Computed values

Calculations on the reaction RuCp2* + H* → Ru(Cp)* + CpH* on Ru(0001) precovered with 10.1 H per nm² (slab cell with a surface area of 1.59 nm²) with optB88-vdW//rev-vdW-DF2 (remark: the same calculation in rev-vdW-DF2 missed its lab check on clean surfaces' barriers; the search may have missed a lower arrangement of the layer; the path may rise further; only an estimate, as no saddle converged) yield an E$_a$ relative to separately adsorbed reactants of 1.62 eV.